Simulation summary

Task: estimate the PBE0-D3(BJ)/SMD//B3LYP-D4 with no outer waters result for the complexation reaction [GeF₂(H₂O)] + F⁻ ⇌ [GeF₃]⁻ + H₂O in aqueous solution (remark: the same calculation in ωB97M-V/SMD missed its lab check; the method's mean absolute error on like measurements is 10.0 log units).
Answer: log K for binding at 25 °C 19.7

Q: What does r²SCAN on r²SCAN+rVV10 geometries give for a C atom (in a molecule with no bond to the surface; bonded to 3 H and C) of intact adsorbed BuNH2 on hydroxylated alpha-phase Al₂O₃ (0001) with 15.3 × 10¹⁴ bridging OH groups per cm² (coverage 0.73 per nm²)?
A: The Bader atomic charge q(C) in the electronic ground state is 0.00 e, the Bader charge of C with the core hole (hole charge included) is -1.10 e and the Bader electron gain ΔN of the adsorbate in response to core ionization (overestimates the transferred charge) is 0.05.

Q: What does ωB97M-V/SMD//B3LYP-D4 give for the fourth transition state in the aqueous cleavage of the Ti-O bond of Ti(OH)2F-OTi(OH)3 (a cluster model of TiO2) by H2O2 (keeping its O-O bond) (3 further explicit waters, etchant at 1 mol/L, a path on which the metal first binds the new group; at this point: Ti-O breaks)?
A: The Wiberg bond index of the Ti–O bond to the leaving group is 0.08, the net atomic charge of the titanium centre from intrinsic atomic orbitals is 1.49 e and the IAO atomic charge on the departing O atom is -0.81 e.

Q: What does LAK with a full core hole on r²SCAN geometries give for an O atom (neighbours Ga at 1.85 Å (which has 4 O), Ga at 1.90 Å (5 O), In at 2.11 Å (5 O); 2.6 Å from the defect) at an O vacancy (charge +2; the missing O was bonded to 3 Ga; nearest metals Ga at 1.8 Å, Ga at 2.1 Å, Ga at 2.8 Å, In at 3.1 Å and Ga at 3.5 Å) in amorphous oxide of In and Ga in the atomic ratio 1:2 (remark: such values missed their lab check; a learned potential made the glass)?
A: The change in oxygen K-edge X-ray absorption onset energy from that of the same atom without the defect is 0.28 eV and the centre-of-gravity shift of the O K-edge absorption spectrum with respect to the same atom in the defect-free cell is 0.30 eV.

Q: What does DFT-r2SCAN give for an In atom (bonded to 5 O; to 6 O without the defect; 2.51 Å from the defect) at an O vacancy holding one H (charge +1; as H on metal; the missing O was bonded to 3 In; nearest metals In at 2.1 Å, In at 2.3 Å, In at 2.5 Å, In at 3.1 Å and In at 3.2 Å) in amorphous In-Ga-Zn oxide (In:Ga:Zn = 4:1:1) (remark: such values missed their lab check, which had only other elements; a learned potential made the glass)?
A: The C_Q (e²qQ/h) of ¹¹⁵In is 104 MHz and the asymmetry η_Q of the quadrupole coupling tensor is 0.60.

Q: What does optB88-vdW//rev-vdW-DF2 give for SiH₄* → SiH₃* + H* on Br-precovered, Si-terminated Mo₃Si(110) (7.4 Br/nm²) (1.35 nm² cell) (remark: the same calculation in rev-vdW-DF2 missed its lab check on clean surfaces' barriers)?
A: The activation energy (E_a) relative to the adsorbed reactant state is 0.86 eV and the transition-state energy referenced to the vapor-phase reactant is 0.61 eV.

Task: estimate the ωB97M-V/SMD//B3LYP-D4 result for the fourth transition state in the aqueous cleavage of the Ge-N bond of GeF3-NHGe(OH)3 (a cluster model of the oxidised surface of a nitride of Ge) by HCl (3 further explicit waters, etchant at 1 mol/L, its parts already together, associative path; at this point: H transfer).
Answer: Wiberg bond index of the Ge–N bond to the leaving group 0.46, net atomic charge of the germanium centre from intrinsic atomic orbitals 1.67 e and IAO atomic charge on the departing N atom -0.87 e

Task: estimate the DFT-HSE06 result for a Sb dopant on a Ga site in zinc-blende GaP (in its lowest form at each charge) (remark: not checked against measurements).
Answer: principal value of the isotropic elastic dipole tensor, P, for q = +2 and E_F = E_VBM (positive = expansive) 7.3 eV